Compound  Space group  Case  Method  Remark  Surface energy γ [J/m^2]
(001) InRh2Ta2 surface  I4/mmm  t_film = 8.4 Å  PET-OMat-S (machine-learned potential)  -  3.49
(110) B2PAs surface  I-42d  t_film = 8.2 Å  DFT-PBEsol  -  1.94
In2PAs  Pmn21  (110) surface, 8.2 Å film  revTPSS  doubtful: it includes the strain energy of another functional's geometry  0.67
(100) NiZrSi surface  I4/mmm  t_film = 11.1 Å  DFT-r2SCAN  -  2.39